Computed values

crystal & symmetry & system & functional & result \\
\hline
tetragonal Zr2YN3(101) surface & #139 & outermost layer a half layer of Y, subsurface N & r2SCAN & outward relaxation of surface Y atoms relative to the slab center -0.03 Å \\
monoclinic SrCuSe2O6(100) surface & #15 & outermost layer O, subsurface Se & r2SCAN & outward relaxation of surface O atoms relative to the slab center -0.18 Å \\
monoclinic TaMnLaSrO6(010) surface & #7 & outermost layer O, subsurface O and SrO & r2SCAN+U & outward relaxation of surface O atoms relative to the slab center -0.32 Å \\
triclinic ZrHf3O8(10-2) surface & #2 & outermost layer 4 O, subsurface 2 O & r2SCAN & outward relaxation of surface O atoms relative to the slab center -0.08 Å \\
orthorhombic Ti(111) surface & #69 & outermost layer Ti, subsurface Ti & r2SCAN & outward relaxation of surface Ti atoms relative to the slab center -0.12 Å \\
orthorhombic TlBF4(001) surface & #62 & outermost layer F, subsurface F and Tl & r2SCAN & outward relaxation of surface F atoms relative to the slab center -0.06 Å \\
hexagonal Pt3NaB(10-11) surface & #191 & outermost layer a half layer of Na, subsurface 3 Pt & r2SCAN & outward relaxation of surface Na atoms relative to the slab center 0.27 Å \\
gamma-MoCuO4(001) surface & - & outermost layer O, subsurface O, Cu, O, O, Mo, Cu, O, O, Mo, 2 O, O and O & r2SCAN & outward relaxation of surface O atoms relative to the slab center -0.42 Å \\
tetragonal CrV5Si2(001) surface & #115 & outermost layer a half layer of V, subsurface V2Si & r2SCAN & outward relaxation of surface V atoms relative to the slab center -0.02 Å \\
ε-InAu3(001) surface & - & outermost layer AuIn, subsurface 2 Au & r2SCAN & outward relaxation of surface Au atoms relative to the slab center -0.21 Å; outward relaxation of surface In atoms relative to the slab center -0.08 Å \\
Lu2Cr2C3 & C2/m & (001) surface, ending in Lu over C & r2SCAN & outward relaxation of surface Lu atoms relative to the slab center -0.07 Å \\
hexagonal Sc2O2S(10-12) surface & #194 & outermost layer Sc, subsurface O & r2SCAN & outward relaxation of surface Sc atoms relative to the slab center -0.34 Å \\